Simulation summary

AlCuF6 (R-3)
functional: GGA-PBEsol
mean atomic volume: 10.8 Å^3/atom

CoMg2O3 (Immm)
functional: SevenNet-0 (machine-learned potential)
remark: not the ground state
mean atomic volume: 9.6 Å^3/atom

FeGe2F6 (P-1), (001)-plane biaxial strain: -2%
functional: r²SCAN+rVV10
mean atomic volume: 14.6 Å^3/atom

Ge3Si4C3 (Cm), at a pressure of 12 GPa
functional: r²SCAN
mean atomic volume: 13.0 Å^3/atom

CoCdCsH6 (P312), at a pressure of 3 GPa
functional: MACE-MPA-0 (machine-learned potential)
mean atomic volume: 12.8 Å^3/atom

Mg2Sc6O (Fm-3m), -2.4% biaxial strain in the (001) plane
functional: HSE
mean atomic volume: 20.4 Å^3/atom

Ba2Pd4AuP3 (P-4m2)
functional: GGA-PBEsol
mean atomic volume: 19.3 Å^3/atom

CuPd2Hf (P4/mmm)
functional: GGA-PBEsol
mean atomic volume: 15.1 Å^3/atom

Ga2Ni3Sc (P6_3/mmc), uniaxial strain ε = -1% along [0001]
functional: r²SCAN
mean atomic volume: 13.3 Å^3/atom

GaAlNb6 (Amm2)
functional: GGA-PBEsol
mean atomic volume: 16.9 Å^3/atom

scandium(III) sulfide (Fddd), uniaxial strain ε = +0.8% along [001]
functional: r²SCAN
mean atomic volume: 21.4 Å^3/atom

ZnMnSrP (P4/nmm)
functional: HSE
remark: doubtful
mean atomic volume: 23.9 Å^3/atom